{"formula": "In-doped MgZnO2 (Pmc2₁), 12.5% In_Mg, 2.6×10²¹ cm⁻³", "case": "ordered-alloy model without spin-orbit coupling, periodic arrangement of neutral dopant atoms, undoped bulk r2SCAN cell dimensions", "xc": "LAK on r2SCAN geometries", "remark": "not checked against measurements", "Fermi level above the conduction band edge (undoped host with as many electrons in rigid bands) [eV]": 1.553, "density of states at the Fermi level (undoped host with as many electrons in rigid bands) [per eV per cm³]": 3.4e+21}
{"formula": "Sb-doped cubic SrTiO3 (Pm-3m) with 6.25% of the Ti sites substituted (1.0×10²¹ cm⁻³)", "case": "non-SOC calculation, ordered array of neutral impurities, host at its undoped r2SCAN lattice constants", "xc": "LAK on r2SCAN geometries", "remark": "not checked against measurements; forms that distort the whole host were lower", "Fermi level above the conduction band edge [eV]": 0.148}
{"formula": "F-43m AlP containing 7.6×10²⁰ cm⁻³ of Te_P defects (3.12% of P sites)", "case": "non-SOC calculation, ordered array of neutral impurities, host at its undoped r2SCAN lattice constants", "xc": "DFT-r2SCAN", "remark": "not checked against measurements", "Fermi level above the conduction band edge (undoped host with as many electrons in jellium) [eV]": 0.353}
{"formula": "InAlP2 (P-4m2) with Te on 6.25% of the P sites (1.4×10²¹ cm⁻³)", "case": "ordered alloy, periodic array of neutral dopants, at the undoped r2SCAN lattice, no spin-orbit coupling", "xc": "HSE06 on r2SCAN geometries", "remark": "not checked against measurements; the sampled k-points may miss some valleys", "Fermi level above the conduction band edge (undoped host with as many electrons in jellium) [eV]": 0.437}
{"formula": "F-43m AlP containing 7.6×10²⁰ cm⁻³ of Si_Al defects (3.12% of Al sites)", "case": "non-SOC calculation, ordered array of neutral impurities, host at its undoped r2SCAN lattice constants", "xc": "TASK on r2SCAN geometries", "remark": "not checked against measurements", "Fermi level above the conduction band edge (undoped host with as many electrons in rigid bands) [eV]": 0.370, "density of states at the Fermi level (undoped host with as many electrons in rigid bands) [per eV per cm³]": 3.5e+21}
{"formula": "InAlP2 (P-4m2) with S replacing 1.56% of the P atoms, i.e. 3.4×10²⁰ S atoms per cm³", "case": "ordered-alloy model without spin-orbit coupling, periodic arrangement of neutral dopant atoms, undoped bulk r2SCAN cell dimensions", "xc": "DFT-r2SCAN", "remark": "not checked against measurements", "Fermi level above the conduction band edge (undoped host with as many electrons in rigid bands) [eV]": 0.182, "density of states at the Fermi level (undoped host with as many electrons in rigid bands) [per eV per cm³]": 3.5e+21}
{"formula": "InN (P63mc) with C on 2.78% of the In sites (8.9×10²⁰ cm⁻³)", "case": "periodic array of neutral dopants, at the undoped r2SCAN lattice, site symmetry m, no spin-orbit coupling", "xc": "TASK on r2SCAN geometries", "remark": "not checked against measurements", "Fermi level above the conduction band edge (undoped host with as many electrons in rigid bands) [eV]": 1.530, "density of states at the Fermi level (undoped host with as many electrons in rigid bands) [per eV per cm³]": 1.5e+21}
{"formula": "F-43m GaSb containing 5.5×10²⁰ cm⁻³ of Sn_Ga defects (3.12% of Ga sites)", "case": "neutral dopants in a periodic supercell, lattice constants fixed at the undoped r2SCAN+rVV10 values, without SOC", "xc": "TASK on r2SCAN geometries", "remark": "not checked against measurements", "Fermi level above the conduction band edge (undoped host with as many electrons in rigid bands) [eV]": 0.546, "density of states at the Fermi level (undoped host with as many electrons in rigid bands) [per eV per cm³]": 2.8e+21}
{"formula": "F-43m GaP containing 7.7×10²⁰ cm⁻³ of S_P defects (3.12% of P sites)", "case": "non-SOC calculation, ordered array of neutral impurities, host at its undoped r2SCAN lattice constants", "xc": "HSE06 on r2SCAN geometries", "remark": "not checked against measurements; the sampled k-points may miss some valleys", "Fermi level above the conduction band edge [eV]": 0.241}